{"formula": "cubic Y2O3", "case": "Al atom occupying an Y lattice site paired with an Al atom occupying an Y lattice site, charge -1, spin 1/2, on the Y site with 6 O at a mean 2.28 Å and the Y site with 6 O at a mean 2.28 Å, about C1 symmetry, nucleus: Y with 6 O at 2.24 to 2.39 Å, 3.83 Å from the atom with the most spin", "xc": "HSE06", "remark": "hardly checked against measurements for such a metal; the orbital term is left out, and may be large; the isotropic part lacks core polarization", "⁸⁹Y hyperfine A-tensor eigenvalue of smallest magnitude [MHz]": -16.9, "⁸⁹Y principal hyperfine coupling constant (intermediate in magnitude) [MHz]": -17.9, "⁸⁹Y hyperfine A-tensor eigenvalue of largest magnitude [MHz]": -24.5}